DFT results

Q: What does HSE06 hybrid DFT give for an O vacancy with added H near the interface of amorphous HfO2 on amorphous Al2O3 (1.9 Å into the amorphous HfO2 from interface 1) (remark: one site in one model; the passivant doesn't stay bonded at the defect; its depth differs with its charge; this method missed its lab check)?
A: The isotropic 177Hf hyperfine splitting constant of the atom bearing the most spin density, in the +2 charge state is 172.2 MHz.

Q: What does HSE06 hybrid DFT give for an O vacancy with added H and F near the interface of monoclinic HfO2(001) on amorphous SiO2 (d = 0.7 Å from interface 1 into m-HfO2) (remark: one site in one model; this method missed its lab check)?
A: The isotropic 177Hf hyperfine splitting constant of the atom bearing the most spin density, in the +1 charge state is -23.8 MHz.

Task: estimate the HSE06 hybrid DFT result for interstitial H near the orthorhombic Hf0.5Zr0.5O2(100)/amorphous SiO2 interface (amorphous SiO2 layer, 1.8 Å away from interface 1, bonded to 1 oxygen when the charge is +1 and to 1 silicon when it is -1) (remark: one site in one model; the H stays a proton, with its electrons on the stack's own atoms; this method missed its lab check).
Answer: isotropic 177Hf hyperfine splitting constant of the atom bearing the most spin density, in the 0 charge state 324.7 MHz